Simulation summary

When In$_4$GaAlAs$_6$ (Cm) (external pressure of 2 GPa) is calculated with MACE-MPA-0 (machine-learned potential), the mean atomic volume is 26.7 Å³ per atom.
We ran MACE-MPA-0 (machine-learned potential) on TaMn4Al8 (I4/mmm) and found that its mean atomic volume is 14.0 Å³ per atom.
We ran SCAN on BaSrHfPbO$_6$ (F$\bar{4}$3m) and found that its mean atomic volume is 14.7 Å³ per atom.
We ran r2SCAN meta-GGA on L10 FePd (P4/mmm) and found that its mean atomic volume is 13.7 Å³ per atom.